Calculated properties

Crystal; Symmetry; Method; Result
LiMnGaF6; P-31c; HSE06; sizes of the largest moments within atomic spheres (Mn) 4.32 μB
Fe4ZnCuO8; R3m; HSE06; "sizes of the largest moments within atomic spheres (Fe) 4.01 μB; sizes of the largest moments within atomic spheres (Cu) 0.77 μB; sizes of the largest moments within atomic spheres (O) 0.32 μB"
Sr3CuNb2O9; C2/m; HSE06; sizes of the largest moments within atomic spheres (Cu) 0.77 μB
Cs5Tc2N6; C2/c; HSE06; sizes of the largest moments within atomic spheres (Tc) 0.18 μB